First-principles data

- α-cristobalite SiO2(101) with 4.9 single silanols per nm², Si atom (in a molecule with no bond to the surface; bonded to 2 H and 2 N) of intact adsorbed SiH2(NEt2)2, coverage 0.61 per nm²: HSE06 ΔSCF on r2SCAN+rVV10 geometries (remark: not checked against measurements) core-level Si 2p3/2 binding-energy shift (relative to Si bonded to 2 H and 2 N in gaseous SiH2(NEt2)2) 0.48 eV